Computed values

1. orthorhombic perovskite PbZrO3 (Pbam, #55), Au_Pb defect, Wyckoff letter h, multiplicity 4, 8-fold coordinated by O, mean bond length 2.73 Å: r²SCAN nearest-neighbor Au-Zr distance (charge state -3) 2.98 angstrom, off-center distance of the Au dopant, charge state -3 0.91 angstrom